Task: estimate the LAK on r2SCAN geometries result for an O atom (bonded to 1 Ga and 2 Zn; 2.79 Å from the defect) at an O vacancy holding one H (charge +1; as H on metal; the missing O was bonded to 1 In, 1 Ga and 2 Zn; nearest metals Ga at 1.9 Å, In at 2.2 Å, Zn at 2.3 Å, Zn at 2.5 Å and Zn at 3.6 Å) in amorphous InGaZnO4 cooled from the melt at 270 K/ps (remark: such values missed their lab check; a learned potential made the glass; includes a lasting rearrangement of the glass; the sign means little, as η is near 1).
Answer: C_Q(¹⁷O) -4.76 MHz

Q: What does transition-state theory on HSE06-D3(BJ)//r2SCAN+rVV10 give for RuO4 adsorbed on a full inhibitor layer of butyl(dimethylamino)dimethylsilane (bound by SiMe2(nBu)(NMe2) + H* → SiC6H15* + C2H7N; 0.7 per nm²) on methyl-functionalized amorphous SiO2 (model of SiOCH) with 2.8 Si-CH3/nm² and 1.4 OH/nm² (1.45 nm² cell, gas at 10 Pa) (remark: not checked against measurements; one patch of a glass that a learned potential made; the slab may have a lower form; with estimated vibrations)?
A: The lg θeq for molecular adsorption at 250 °C, with no reactions considered is -7.3.

Q: What does r2SCAN+rVV10//rev-vdW-DF2 give for the reaction Ru(CH2CHCH2)2(cod)* → Ru(CH2CHCH2)(CH2CCH2)(cod)* + H* on Ru(0001) (cod: 1,5-cyclooctadiene) (remark: the same calculation in rev-vdW-DF2 missed its lab check; it probably has a faster way to split)?
A: The Ea from the adsorbed reactant is 0.32 eV and the ETS − E(gas-phase reactant) is -1.56 eV.